[PBEsol+SOC] Ti6Al2C (Fm-3m, no. 225): electronic DOS in a window of about ±0.2 eV centered on the Fermi energy = 1.235 states/eV per atom, maximum atom-resolved spin moment = 0.223 μ_B, largest orbital moment magnitude on any atom = 0.004 μ_B
[r²SCAN] La2AsSe (I41/amd, no. 141), (001) surface plane, slab thickness = 12.1 Å: electronic DOS in a window of about ±0.2 eV centered on the Fermi energy = 0.403 states/eV per atom
[PBEsol] BaFe2Si2 (I4/mmm, no. 139), (101) surface plane, slab thickness = 15.2 Å: electronic DOS in a window of about ±0.2 eV centered on the Fermi energy = 0.730 states/eV per atom, spin polarization near the Fermi level = -37.26 %, maximum atom-resolved spin moment = 1.693 μ_B
[HSE06] Ru2NiAl2 (I4mm), (110) surface, 8.3 Å film: electronic DOS in a window of about ±0.2 eV centered on the Fermi energy = 0.446 states/eV per atom